Calculated properties

At the r²SCAN+rVV10 level, La2MgO4 [Cmce] shows a volume of 13.6 Å³/atom.
According to rev-vdW-DF2, Cs2F2HI3 [C2/m] has a volume of 33.6 Å³/atom.
At the r²SCAN level, AlLiS4Si [I-4] shows a volume of 21.3 Å³/atom.
At the PBEsol level, Li2Rh [P6/mmm] shows a volume of 13.0 Å³/atom.